Computed values

compound & symmetry & method & magnetization M [μ_B/atom] \\
\hline
FeMo3Ta6 & No. 11 & r2SCAN & 0.0 \\